{"compound": "ScPtZn", "space_group": "Cmcm, No. 63", "system": "neutral Pt(i), 36-atom cell, from the pure elements", "method": "r2SCAN meta-GGA", "defect formation enthalpy ΔH_f [eV]": 0.74}
{"compound": "RhCu", "space_group": "P4/nmm", "system": "neutral Cu-on-Rh antisite, 32-atom cell, Rh-rich", "method": "DFT (PBEsol)", "defect formation enthalpy ΔH_f [eV]": 0.05}
{"compound": "Mg2RhAl4Ge2", "space_group": "C2/m, No. 12", "system": "neutral V(Ge), 36-atom cell, from the pure elements", "method": "PET-OMat-S (machine-learned potential)", "defect formation enthalpy ΔH_f [eV]": 1.53}
{"compound": "MgSc4ZnO8", "space_group": "R3m", "system": "neutral O vacancy (next to 3 Sc and 1 Zn), 28-atom cell, from the pure elements", "method": "DFT (PBEsol)", "defect formation enthalpy ΔH_f [eV]": 5.86}